First-principles data

Formula  Case  Theory  Remark  net Bader charge of the oxygen atom in the ground state [e]  net Bader charge of the core-ionized oxygen atom, core-hole charge included [e]
α-cristobalite SiO2(101) surface with 4.9 single silanol groups per nm²  surface O atom (bonded to H and Si, and to Hf of the adsorbate; level with the adsorbate-free surface's top heavy atom) beside the adsorbed product of the step O-Hf(C5H5)(NMe2)2* + H2O → O-Hf(NMe2)2(OH)* + CpH (earlier: HfCp(NMe2)3 binds at O-H and loses NMe2 as HNMe2), coverage 0.61 per nm²  r2SCAN on r2SCAN+rVV10 geometries  the product may have lower forms  -1.46  -0.91
amorphous Al2O3 with a surface OH density of 7.2 nm⁻²  surface O atom (bonded to H and 2 Al; donating an H bond to O; 2.5 Å below the adsorbate-free surface's top heavy atom) beside intact adsorbed WF6, coverage 0.90 per nm²  r2SCAN on r2SCAN+rVV10 geometries  one small patch, and a learned potential made the glass; the surface is metastable, as it has a lower form; a bond of the surface opens  -1.56  -0.91
OH-terminated m-HfO2(-111) (terminal OH: 2.3 nm⁻², bridging OH: 2.3 nm⁻²)  surface O atom (bonded to 2 Hf, and to Hf of the adsorbate; 0.6 Å below the adsorbate-free surface's top heavy atom) beside intact adsorbed HfI4, coverage 0.76 per nm²  r2SCAN on r2SCAN+rVV10 geometries  at best metastable, as a reacted form is lower; a bond of the surface opens  -1.25  -0.77